{"formula": "Au4SrAs2", "sg": "R-3m", "xc": "MACE-MPA-0 (machine-learned potential)", "remark": "without LO-TO splitting", "highest Γ-point phonon frequency [cm⁻¹]": 117}
{"formula": "Tl₂VF₆", "sg": "Fm3̄m", "case": "+1.6% [111] uniaxial strain, lateral dimensions fixed", "xc": "DFT-r2SCAN", "remark": "doubtful: the cells may be in different spin or electronic states, so their differences needn't come from the stated change; without LO-TO splitting", "highest Γ-point phonon frequency [cm⁻¹]": 593}
{"formula": "ordered AlP₀.₄As₀.₆", "sg": "I4̄m2", "xc": "GFN1-xTB (tight binding)", "remark": "without LO-TO splitting", "highest Γ-point phonon frequency [cm⁻¹]": 410}
{"formula": "A15 Nb₃Au", "case": "+3% biaxial strain parallel to (111)", "xc": "HISS", "remark": "without LO-TO splitting", "highest Γ-point phonon frequency [cm⁻¹]": 257}
{"formula": "MgHg2Zn2O5", "sg": "R3m", "xc": "DFT-r2SCAN", "remark": "without LO-TO splitting", "highest Γ-point phonon frequency [cm⁻¹]": 621}
{"formula": "CaScCu₂Si₂", "sg": "P3̄m1", "xc": "DFT-r2SCAN", "remark": "without LO-TO splitting", "highest Γ-point phonon frequency [cm⁻¹]": 333}
{"formula": "Pt₅Cd", "sg": "P4/mmm", "xc": "PET-OMat-S (machine-learned potential)", "remark": "without LO-TO splitting", "highest Γ-point phonon frequency [cm⁻¹]": 176}
{"formula": "AuLiF6", "sg": "R-3", "xc": "DFT-PBEsol", "remark": "without LO-TO splitting", "highest Γ-point phonon frequency [cm⁻¹]": 615}
{"formula": "Ga2PbBr6", "sg": "R3", "xc": "r²SCAN+D3(BJ)", "remark": "without LO-TO splitting", "highest Γ-point phonon frequency [cm⁻¹]": 315}
{"formula": "NiTa₇", "sg": "P4/mmm", "xc": "PET-OMat-S (machine-learned potential)", "remark": "without LO-TO splitting", "highest Γ-point phonon frequency [cm⁻¹]": 174}
{"formula": "Cs₂GaCl₅", "sg": "I4mm", "case": "cell parameters taken from Cs₂InCl₅", "xc": "r²SCAN+D4", "remark": "without LO-TO splitting", "highest Γ-point phonon frequency [cm⁻¹]": 343}
{"formula": "BeZnS₂", "sg": "Pmc2₁", "xc": "DFT-HSE06", "remark": "without LO-TO splitting", "highest Γ-point phonon frequency [cm⁻¹]": 586}